Computed values

HSE06 run on YIrO4 (P21/c, monoclinic), N substituting for O (site 1 of 4), 1-in-32 replacement finished: substitution energy = 3.60 eV
PET-OMat-S (machine-learned potential) run on Zr2Pd9Cu (P4/mmm), Ti substituting for Zr, 1 in 4 finished: substitution energy = 0.77 eV